According to MACE-MPA-0 (machine-learned potential), Mg₂SO (No. 122) has a mixing energy relative to MgO and MgS in the P42/mnm structure of 157.7 meV/atom.